Computed values

Compound, Space group, Case, Method, Result
Ag₂CrBr₆, R3̄, "two-dimensional crystal, 2-layer", r²SCAN+rVV10, N(E) within ~0.2 eV of E_F 0.773 states/eV per atom; DOS spin polarization near E_F 56.08 %; maximum local spin moment 3.039 Bohr magnetons
Mg₄La₂PtPd, Amm2, "(0 1 0) surface plane, 8.5-Å-thick slab", HISS, N(E) within ~0.2 eV of E_F 0.624 states/eV per atom
Ca₄Pd₂Au, R3̄m, "(101̄1) surface plane, 12.7-Å-thick slab", PBEsol, N(E) within ~0.2 eV of E_F 0.523 states/eV per atom
Y₂PtAl, P4/mmm, "(1 1 0) surface plane, 5.0-Å-thick slab", PBEsol, N(E) within ~0.2 eV of E_F 1.345 states/eV per atom